First-principles data

Measurements on Al (fcc, Fm-3m) find a density of 2.702 g/cm³ (293 K). At the r²SCAN level, Al (aluminum) (R-3m, no. 166) shows a theoretical density of 1.919 g/cc, a mean distance to the closest neighbouring atom of 2.609 Å, a cell length a of 7.092 Å, a unit-cell parameter c of 19.29 Å and an average first-shell bond length around the Al site of 2.687 Å. At the GGA-PBEsol level, SnLiSb (Cmc21, no. 36) shows a theoretical density of 5.617 g/cc, a mean distance to the closest neighbouring atom of 2.946 Å, a cell length a of 4.267 Å, a b-axis length of 10.48 Å, a unit-cell parameter c of 6.541 Å and a ⟨d⟩ from the Sn site to its 7 NNs of 3.084 Å.